First-principles data

- Sc$_{5}$SeS$_{5}$ [P-1], (010)-oriented surface, 5.5 Å film: HSE06 work function 3.27 eV
- Au$_{2}$PdSn [I-4m2], (100)-oriented surface, 4.1 Å film: HSE12s (remark: doubtful) work function 4.58 eV
- Nb$_{2}$IrPdSi$_{2}$ [Pmc2$_{1}$], (010)-oriented surface, 7.3 Å film: r2SCAN work function 4.52 eV
- HfCuGe2 [P4/nmm], (100) surface, 3.8 Å film: PBEsol work function 4.35 eV
- Pt$_{2}$Cu [R-3m], (10-11)-oriented surface, 11.6 Å film: BEEF-vdW work function 5.69 eV
- In5Te2SeS2 [R-3m], (11-20) surface, 6.2 Å film: HSE06 work function 4.71 eV
- Mg$_{5}$AgSn$_{4}$ [P4/mmm], (110)-oriented surface, 7.0 Å film: r2SCAN work function 4.07 eV
- LaZnAsN [R3m], (11-20)-oriented surface, 7.9 Å film: PBEsol work function 3.99 eV
- PtV$_{2}$Te$_{6}$, neutral Pt$_{V}$ in a sheet, 27-atom cell: PBEsol work function 4.76 eV
- FePt$_{8}$, (100)-oriented film, about 8 Å thick ({110} on the underlying cubic axes): HSE06 (remark: doubtful) work function 5.03 eV
- HfZrO [P3m1], (11-20) surface, 4.8 Å film: WC work function 2.62 eV
- TiNb$_{2}$Mo [Fm-3m], (110)-oriented surface, 11.3 Å film: PBEsol work function 4.57 eV
- Ba$_{3}$Sr$_{3}$Ca [P6$_{3}$/m], (0001)-oriented surface, 13.7 Å film: r2SCAN+SOC work function 2.56 eV
- IrBiP [P2$_{1}$/c], (001)-oriented surface, 5.9 Å film: r2SCAN work function 4.59 eV
- Ca$_{3}$Ga$_{4}$Si$_{2}$, (110)-oriented film, about 8 Å thick (on the ordered crystal's own axes): r2SCAN work function 4.09 eV
- Pd3Zn2Al2 [R-3m], (0001) surface, 6.8 Å film: r2SCAN work function 4.10 eV
- Sc$_{3}$AsTe [P2$_{1}$/m], (100)-oriented surface, 19.2 Å film: r2SCAN work function 2.69 eV
- ZrTaC$_{2}$ [P4/nmm], (100)-oriented surface, 9.6 Å film: r2SCAN+SOC work function 3.48 eV
- SrCa2Zn2 [Cmmm], (100) surface, 6.6 Å film: r2SCAN+SOC work function 2.66 eV
- L21 VNi$_{2}$Ga, (110)-oriented surface, 8.1 Å film: mBEEF work function 4.69 eV
- Pd$_{5}$Sn [C2/m], (100)-oriented surface, 12.4 Å film: HSEsol work function 4.75 eV
- BaYPt$_{2}$P$_{2}$ [P-3m1], (11-20)-oriented surface, 4.1 Å film: r2SCAN+D3(BJ)-ATM+SOC work function 3.36 eV
- Ru$_{2}$AlP [Cmcm], (100)-oriented surface, 6.1 Å film: PBEsol work function 4.51 eV
- Zr$_{2}$PS$_{2}$ [R-3m], two-dimensional crystal, 1 layer: r2SCAN work function 5.54 eV